PBEsol run on In2GaN3 (space group No. 164), ε_[0001] = +0.75%, uniaxial finished: calculated band gap = 0.42 eV
SCAN run on ZnSiN2 (space group No. 122), at 3 gigapascals finished: calculated band gap = 3.80 eV